HSE06 on r2SCAN geometries gives an O atom (bonded to 1 In, 1 Ga and 2 Zn at 1.82 to 2.47 Å) in low-density a-InGaZnO₄ (ρ = 5.53 g/cm³) (pristine, quenched model 1) (remark: such values missed their lab check; a learned potential made the glass; the sign means little, as η is near 1) a ¹⁷O quadrupolar coupling constant C_Q of -2.74 MHz.